Calculated properties

Crystal & Space group & System & Functional & Remark & Result \\
\hline
Tl4InNbS6 & Cm & P substituting for S (site 1 of 6), 8.33% P & LDA & - & computed widest band gap in the vicinity of the Fermi level 0.573 eV; computed E$_{LUMO}$ − E$_{HOMO}$ 0.000 eV \\
chalcopyrite copper gallium diselenide(110) slab & I-42d, #122 & 7.9 Å film & MS2 & - & ionization energy 5.20 eV \\
Ti4Si3Ge & Fmmm & Ga substituting for Ge, 1 in 4 & GGA-PBE & - & a-axis lattice constant 7.367 Å; lattice parameter b 7.651 Å; c-axis lattice parameter 8.492 Å; average distance from the dopant site to its 12 nearest neighbors 2.764 Å; change in average atomic volume -0.116 % \\
hafnium titanium silicide (HfTiSi$_4$) & Amm2, #38 & neutral titanium on the silicon site (TiSi) (site 4 of 4), 30-atom cell, from the pure elements & r²SCAN & doubtful: it includes the strain energy of another functional's geometry & defect formation energy 1.22 eV \\